1. amorphous InGaZnO4, Ga atom (bonded to 4 O; 2.99 Å from the defect) at interstitial H (charge +1; as a hydroxyl; nearest metals Ga at 2.4 Å, Zn at 2.5 Å, Zn at 2.7 Å, Zn at 2.8 Å and Ga at 2.9 Å): r2SCAN meta-GGA (remark: such values missed their lab check; a learned potential made the glass; includes a lasting rearrangement of the glass) ⁷¹Ga quadrupole coupling C_Q (eQV_zz/h) 22.2 MHz, electric field gradient asymmetry parameter 0.48